Calculated properties

formula  symmetry  functional  result
Fe₄PtCo₃  C2/m  PBEsol  density 10.76 g cm⁻³; average nearest-neighbour interatomic distance 2.447 Å; lattice parameter along the a axis 7.928 Å; length of lattice vector b 3.616 Å; cell parameter along the c axis 7.197 Å; conventional unit cell angle β 117.0 °
Cu₃NbSe₃Te  R3m  PBEsol  E_form -0.43 eV per atom